Simulation summary

## orthorhombic Sc2AlN3 (space group Cmc2_1)
DFT (PBEsol) results
lowest optical phonon at the zone centre (negative if imaginary): 214.6 cm⁻¹

## rhombohedral ordered In0.4Ga0.2Al0.4As (space group R3m)
DFT (PBEsol) results
calculated band gap: 0.2 eV

## SnGeSb4Se8 (space group Cm)
PET-OMat-S+D3(BJ) (machine-learned potential) results
formation energy: -0.3 eV/atom

## orthorhombic Ta2NbGe6 (space group C222)
DFT (PBEsol) results
formation energy: -0.4 eV/atom

## ZrOSe (space group P4/nmm), neutral H interstitial, 24-atom cell, from the pure elements
DFT (PBE) results
remark: doubtful: it includes the strain energy of another functional's geometry
formation energy: 2.0 eV

## monoclinic Si (space group C2/m), (110)-oriented surface, 13.9 Å film, hydrogen-capped
HSE06@PBE results
electron affinity: 3.4 eV

## tetragonal PbZnO2 (space group P4mm), two-dimensional crystal, 3 layers
r²SCAN+rVV10 results
remark: doubtful
ionization energy: 4.3 eV

## In2GaAlSb2As2 (space group Pmm2)
DFT-LDA results
shear modulus (Hill average): 28.06 GPa
Young's modulus (Hill average): 72.30 GPa
highest zone-centre vibration of the computed cell: 321.4 cm⁻¹
energy of mixing from In2GaAlSb4 and In2GaAlAs4 in the Pmm2 structure: 26.37 meV/atom
Poisson's ratio (Hill average): 0.288
Vickers hardness (empirical estimate): 4.238 GPa

## monoclinic ordered ScTa0.5Nb0.5O4 (space group P2), neutral Sc vacancy defect (site 2 of 2), 24-atom cell
optB88-vdW results
net spin moment of the cell: 3 μB
largest spin moment on one atom: 0.899 μB

## CoAgAl2 (space group P4/mmm), Zn substituting for Al, 1 in 16
r2SCAN meta-GGA results
density of states within about 0.4 eV of the Fermi level: 0.277 states/eV per atom
spin polarisation near the Fermi level: 10.89 %
net spin moment of the cell: 4.853 μB
largest spin moment on one atom: 0.764 μB

## rhombohedral Fe3Ni2 (space group R-3m)
PET-OMat-S (machine-learned potential) results
remark: without LO-TO splitting
highest zone-center phonon frequency: 256 cm-1

## Au5Ag, (110) film, about 8 Å thick ({210} on the underlying cubic axes), with Pd for the outermost Au
DFT (PBEsol) results
mean distance to the nearest neighbour: 2.726 Å
height between the outermost atoms: 6.771 Å
distance from a replaced site to the nearest atom of the rest of the film: 2.662 Å